1. shorted FeCAP made of (001)-oriented Pca21 Hf0.5Zr0.5O2 and (111)-oriented, titanium-terminated TiN electrodes, 8 cation planes thick, ordered alloy, at -1% biaxial strain, rock-salt TiN strained to fit the film, abrupt single-domain model, polarization counted from cubic fluorite, at the interface that the polarization points away from: r2SCAN+rVV10 (remark: not checked against measurements) areal density of contacts from the film's O to the electrode's Ti 23.2 per nm², shortest length of contacts from the film's O to the electrode's Ti 2.06 Å, mean length of contacts from the film's O to the electrode's Ti 2.15 Å, areal density of contacts from the film's Zr to the electrode's Ti 14.2 per nm², shortest length of contacts from the film's Zr to the electrode's Ti 2.92 Å, mean length of contacts from the film's Zr to the electrode's Ti 3.47 Å
2. hydrogen interstitial defect in a-Ga-Zn-O, Ga/Zn = 2/1, sample #5, 168 atoms: DD-PBE0 (remark: a learned potential made the glass; the activation energy is too high, to judge by measurements) long-range migration barrier from the deepest site (charge +1) 1.17 eV
3. clean (111) surface of copper, N atom (bonded to 2 H and C, and to Cu of the surface) of intact adsorbed aniline, coverage 1.14 × 10¹⁴ cm⁻²: r2SCAN ΔSCF on r2SCAN+rVV10 geometries (remark: not checked against measurements) core-level N 1s binding-energy shift (relative to N bonded to 2 H and C in gaseous aniline, after adding the adsorbate-free surface's work function) -0.18 eV, initial-state part of the N 1s shift (relative to N bonded to 2 H and C in gaseous aniline, after adding the adsorbate-free surface's work function) 2.38 eV, final-state (screening) part of the N 1s shift (relative to N bonded to 2 H and C in gaseous aniline, after adding the adsorbate-free surface's work function) -2.56 eV
4. amorphous TiO2 with 4.1 OH per nm², reaction Mo(MeCp)(CO)2(NO) → Mo(CO)2(NO)* + MeCp* (Mo(MeCp)(CO)2(NO) = dicarbonyl(methylcyclopentadienyl)(nitrosyl)molybdenum), 1.46 nm² cell, gas at 10 Pa: transition-state theory on HSE06-D3(BJ)//r2SCAN+rVV10 (remark: r2SCAN+rVV10 missed its lab check on sticking probabilities; a lower path may exist; one patch of a glass that a learned potential made; the product can fall back, so it assumes a further step that takes 1 s; the saddle may be that of another motion; with estimated vibrations) log10 of the net rate per site in s⁻¹, ignoring competing reactions (150 °C) -11.2, log10 of the net rate per site in s⁻¹, ignoring competing reactions (250 °C) -11.1, log10 of the net rate per site in s⁻¹, ignoring competing reactions (350 °C) -11.6, log10 of the net rate per site in s⁻¹, ignoring competing reactions (450 °C) -12.0
5. Q³ α-cristobalite SiO2(101) surface (4.9 SiOH nm⁻²), band of the skeletal bend at Zr bonded to three Cl and two O (mixed with the torsion of OH bonded to Si; Hf-O stretch of OH bonded to Hf and Zr; one mode per cell) at the reacting site after the step Hf-O-H* + ZrCl4 → Hf-O-ZrCl3* + HCl (earlier: HfCl4 binds at O-H and loses Cl as HCl, then H2O replaces the grafted group's Cl with OH, releasing HCl (three times)), 1.6 nm² surface cell: rev-vdW-DF2 (remark: such values missed their lab check in r2SCAN+rVV10; the product may have lower forms) harmonic wavenumber 522 cm-1
6. amorphous ternary oxide containing indium and gallium in a mole ratio of 3 to 1, random atom, defectless: LAK ΔSCF on r2SCAN geometries (remark: not checked against measurements; a learned potential made the glass) core-level O 1s binding-energy shift (relative to its element's mean in the defect-free film, mean over 32 sites) 0.12 eV, core-level O 1s binding-energy shift (relative to its element's mean in the defect-free film, lowest of 32 sites) -0.74 eV, core-level O 1s binding-energy shift (relative to its element's mean in the defect-free film, highest of 32 sites) 0.97 eV, scatter (1σ) of the core-level O 1s binding-energy shift (over 32 sites) 0.38 eV, core-level O 1s binding-energy shift (relative to its element's mean in the defect-free film, mean over the 8 sites where it's bonded to 2 In and 1 Ga) 0.27 eV, core-level O 1s binding-energy shift (relative to its element's mean in the defect-free film, mean over the 6 sites where it's bonded to 3 In) -0.29 eV
7. In/1H-MoSe2 free-standing monolayer with one Se2 double vacancy, both Se atoms of a column removed (one In atom): rev-vdW-DF2 on r2SCAN+rVV10 geometries (remark: the same calculation in r2SCAN+rVV10 missed its lab check) binding energy (at its deepest site, against the free atom, positive if bound) 2.28 eV, energy relative to an adatom on the pristine sheet (at its deepest site) -1.21 eV
8. reaction RuF5* + H* → RuF4* + HF* on the Ru(0001) surface: RPBE//rev-vdW-DF2 (remark: probably too high; only an estimate, as no saddle converged) activation barrier from the separately adsorbed reactants 1.58 eV